[r²SCAN] Al3Sc (space group Pm-3m), freestanding (110) thin film (t = 1.88 nm), thickness 13 atomic layers, two Al-terminated surfaces, T = 300 K, I ∥ [001] (remark: not checked against measurements): width-normalized ballistic conductance = 12.3 G₀/nm, ballistic conductance per unit cross-sectional area = 0.509 ×10¹⁵ S/m², area-normalized ballistic conductance relative to bulk = 0.876, conductivity normalised by its bulk value at the same constant τ = 0.608
[one-shot HSE06 on r2SCAN+rVV10 orbitals and geometries] substrate-free film of 5 cation layers cut parallel to (11-20) from a wurtzite-type GaN crystal (P63mc), clean slab (remark: not checked against measurements): surface energy σ (mean of both faces) = 1.88 J/m^2, relative energy (bulk P63mc wurtzite taken as zero) = 672.0 meV per cation
[PBEsol on r2SCAN+rVV10 geometries] paired Y_Zr and V_O at the 180° DW on (100) in o-ZrO2 (Pca2_1), with the tetragonal pattern reversed and the polar layers in register, charge +1, defect at (0, 0, 0) and (0.25, -0.25, -0.25) of the non-polar parent's cell, 3-fold O site, one defect per 51 Å² of wall, wall moving with oxygen crossing the cation plane (remark: not checked against measurements): clean-wall barrier for an equal wall area = 0.086 eV
[r2SCAN+rVV10] Si(111) with one H bonded to every outermost Si atom, etch step (*Si)3Si• + HF(g) → (*Si)3SiF + H(g) (the dangling bond taking F from HF), surface area of 1.15 nm² per cell: new Si–F bond length in the product = 1.62 angstrom
[RPBE ΔSCF on r2SCAN+rVV10 geometries] Mo(110), with half a layer of O in threefold hollows (2×1), N atom (bonded to 3 C; one of 2 alike) of intact adsorbed 1,3-dimethylimidazol-2-ylidene, coverage 0.89 per nm² (remark: its lab check passed, but had no case like this): N 1s XPS peak position on a Fermi-referenced binding-energy scale calibrated with one measured line = 400.65 eV
[r2SCAN+rVV10 with HSE06 band edges] 2H-WS2, Sn-for-W substitution (Sn_W), under the most favourable growth conditions for the dopant, Δμ_Sn = -0.52 eV and Δμ_W = -1.7 eV relative to the elemental phases (remark: not checked against measurements): ΔEf(q = -1) with the Fermi energy at the VBM = 4.53 eV, ΔEf(q = -2) with the Fermi energy at the VBM = 5.59 eV, defect formation enthalpy with the Fermi energy at midgap = 3.74 eV
[r2SCAN ΔSCF] orthorhombic Hf0.5Zr0.5O2 between TiN(111) electrodes with 5.6 more O per nm², O atom (bonded to 3 Ti at 2.21 to 2.28 Å and 2 Zr at 2.23 to 2.24 Å; 2.5 Å from the defect's centre; 1.4 Å outside the electrode's outer plane that the polarization points away from) at an O vacancy (3.8 Å into the orthorhombic Hf0.5Zr0.5O2 from the electrode's outer plane that the polarization points away from) in a stack (remark: atoms' shifts narrowly missed their lab check; one small model of the interface; the oxide has a head-to-head domain wall; the shift's zero is unsure by a few tenths of an eV): core-level O 1s binding-energy shift (relative to the mean line 3 to 5.5 Å from the metal in the orthorhombic Hf0.5Zr0.5O2 without the defect) = -0.13 eV
[r2SCAN ΔSCF on r2SCAN+rVV10 geometries] hydroxylated monoclinic ZrO2(-111), with 4.5 bridging OH per nm², surface Zr atom (bonded to 6 O, and to F of the adsorbate; 1.6 Å below the adsorbate-free surface's top heavy atom) beside reacted CF3COOH (split into C2F3O2 (on Zr) and H (on O)), coverage 0.75 per nm² (remark: its lab check passed, but had no case like this; its calibration, in a metal, may not carry over; other products may be lower; less sure for a transition metal in a compound): Zr 3d5/2 XPS binding energy referred to the vacuum level of the surface before adsorption and calibrated to a single measured peak = 185.85 eV